Calculated properties

r2SCAN run on V_O near the a-Hf0.5Zr0.5O2/a-SiO2 interface, a-Hf0.5Zr0.5O2 side, 0.3 Å from interface 1, local coordination 1 Si + 1 Zr (remark: one site in one model; a lower structure may be missing; the same calculation in HSE06 missed its lab check) finished: effective correlation energy U (charge +1) = -1.46 eV
HSE06 run on V_O near an interface of HfO2/SiO2/Si(001), amorphous HfO2 side of the first SiO2/HfO2 boundary, interface 2, depth 1.1 Å, site coordinated to 3 Hf (remark: one site in one model; not converged with the cell's size; a lower structure may be missing; this method missed its lab check) finished: effective correlation energy U (charge +1) = -0.10 eV